Calculations on the reaction O-Sn(iPr)(NMe2)2* + H2O → O-Sn(iPr)(NMe2)(OH)* + HNMe2 (co-reactant's ligand exchange; following O-H* + Sn(iPr)(NMe2)3 → O-Sn(iPr)(NMe2)2* + HNMe2; the grafted Sn is bonded to one O of the surface) on α-cristobalite SiO2(101) surface with 4.9 single silanol groups/nm² (in-plane supercell area of 1.63 nm²) with r²SCAN+rVV10 (remark: this method missed its lab check on barriers) yield an intrinsic activation energy (adsorbed state to transition state) of 0.08 eV, a ΔE‡ relative to separated reactants of -0.63 eV, an Ea,rev (from adsorbed products) of 0.24 eV and an effective barrier with desorption included (largest climb from any state to a later one along the reaction path) of 0.74 eV.